Calculated properties

a-Al$_{2}$O$_{3}$ with an OH site density of 7.2 sites/nm², reaction [C6H5O]* + MoCl5 → Cl* + [C6H5O]MoCl4 at a full inhibitor layer of phenol (bound by phenol + OH* → C6H5O* + H2O; 3.6 per nm²), less one molecule per cell,, 1.11 nm² periodic slab model by optB88-vdW//r²SCAN+rVV10 (remark: not checked against measurements; one patch of a glass that a learned potential made; the separated products may be too high; the slab has a lower form) → ΔE, separated reactants → separated products 0.26 eV
a-SiO$_{2}$ with an OH site density of 4.1 sites/nm², 1-hexene adsorbed, 1.45 nm² periodic slab model by transition-state theory on r²SCAN+rVV10 (remark: not checked against measurements; one patch of a glass that a learned potential made; the slab has a lower form) → Arrhenius E$_{des}$ for intact molecular desorption at 250 °C 0.68 eV, base-10 logarithm of the Arrhenius A factor for non-dissociative desorption in s⁻¹ at 250 °C 17.4, log10 of the molecular desorption rate constant in s⁻¹ at 150 °C 9.2, log10 of the molecular desorption rate constant in s⁻¹ at 250 °C 10.8, log10 of the molecular desorption rate constant in s⁻¹ at 350 °C 11.8, log10 of the molecular desorption rate constant in s⁻¹ at 450 °C 12.5
adlayer of chd on Al-terminated RuAl(100), 1.61 nm² cell, chd: 1,3-cyclohexadiene by RPBE//rev-vdW-DF2 (remark: not checked against measurements) → E$_{ads}$ per adsorbate at 0.6 nm⁻² (average, negative = bound) -0.71 eV, E$_{ads}$ per adsorbate at 1.2 nm⁻² (average, negative = bound) -0.69 eV, E$_{ads}$ per adsorbate at 1.9 nm⁻² (average, negative = bound) -0.62 eV, E$_{ads}$ per adsorbate at 2.5 nm⁻² (average, negative = bound) -0.56 eV
bare Ir(111), etch step HF(g) → F (on 1 Ir) + H (on 1 Ir) (HF breaking its H-F bond), 1.02 nm² cell by rev-vdW-DF2//r²SCAN+rVV10 (remark: not checked against measurements) → intrinsic barrier from the adsorbed state 0.54 eV, transition-state energy relative to the separated reactants 0.41 eV, reverse reaction barrier 0.53 eV, maximum energy climb along the reaction path, from any state to a later one 0.54 eV